According to r²SCAN, CsAcTeSe in R3m (ε_[11-20] = +1%, uniaxial) has a strain energy per atom of 0.509 meV per atom and a uniaxial stress σ (positive in tension) of 0.381 GPa.

At the SCAN+rVV10 level, Al4SiGe3O14 in R-3m (remark: doubtful: it includes the strain energy of another functional's geometry) shows a heat of formation of -2.45 eV per atom.